Hf3W3Ge2Si (space group P-62m), on the lattice of Ti3W3Ge2Si | HSE | theoretical band gap 0.00 eV
NbRuCu (space group No. 107) | r²SCAN | theoretical band gap 0.00 eV
GaAl2BAs4 (space group No. 25), lattice fixed to that of GaAl2BP4 | r²SCAN+rVV10 | theoretical band gap 0.83 eV
RbK2NaBr4 (space group P2/m), +3% biaxial strain in the (001) plane, other dimensions held | HSE03 | theoretical band gap 4.92 eV
NbVW2 (space group Cmmm) | HSEsol | theoretical band gap 0.00 eV
Sc5FeTe6 (space group P-31m) | HSE | theoretical band gap 0.00 eV
RuRh (space group No. 59), lattice fixed to that of RuPt | HISS | theoretical band gap 0.00 eV
Cu2Hg2Sc2TeS5 (space group No. 1) | WC | theoretical band gap 0.55 eV